Computed values

ZrHfO₄ [Pc], complex formed by W on the Hf site and Al on the Hf site (WHf–AlHf), polar orthorhombic phase, Hf and Zr in alternate (001) planes, charge 0, spin 1/2, about C1 symmetry, nucleus: W with 7 O at 1.89 to 2.29 Å, part of the defect and with the most spin / PBEsol on HSE06 geometries (remark: transition-metal guests' couplings missed their lab check; the orbital term is left out, and may be large; the isotropic part lacks core polarization) / dipolar hyperfine constant T(¹⁸³W) (A∥ = A_iso + 2T) -33.8 MHz
monoclinic HfO₂ [P2₁/c], complex formed by W on the Hf site and Ba on the Hf site (WHf–BaHf), charge +1, spin 1/2, about C1 symmetry, nucleus: W with 7 O at 1.79 to 2.25 Å, part of the defect, 4.68 Å from the atom with the most spin / HSE06 (remark: transition-metal guests' couplings missed their lab check; a lower, rearranged state exists; the isotropic part lacks core polarization; in a test radical the isotropic part was over 25% off the all-electron value) / dipolar hyperfine constant T(¹⁸³W) (A∥ = A_iso + 2T) 0.03 MHz